{"formula": "Co2NiCu2", "sg": "C2/m, No. 12", "xc": "PET-OMat-S (machine-learned potential)", "remark": "without LO-TO splitting", "highest zone-center phonon [cm-1]": 268}
{"formula": "Ag4Au4Al", "sg": "Cm", "case": "+2% biaxial strain in the (001) plane", "xc": "PET-MAD-S 1.6 (machine-learned potential)", "volume [Å³/atom]": 17.4}
{"formula": "HfZrO4", "sg": "P21/c", "xc": "DFT-r2SCAN", "calculated band gap [eV]": 4.23}
{"formula": "CaMnAl6", "sg": "P4/mmm, No. 123", "xc": "DFT (LDA)", "elastic constant C33 [GPa]": 111.1, "elastic constant C44 [GPa]": 50.60, "largest spin moment on one atom [μB]": 1.978, "magnetocrystalline anisotropy (positive for an easy axis) [meV/atom]": -0.012, "magnetocrystalline anisotropy per volume (positive for an easy axis) [MJ/m³]": -0.109, "orbital moment of the most magnetic element [μB]": 0.037}